The (010) facet of alpha-V2O5 (5.8 Å film) was studied in PBE+U, where its VBM depth below vacuum equals 6.3 eV.
Within PBE, the (0001) facet of alpha-Gd (8.7 Å film) (remark: doubtful) is found to have a N(E) within ~0.2 eV of E_F of 3.170 states/eV per atom and a spin polarization near the Fermi level of -23.49 %.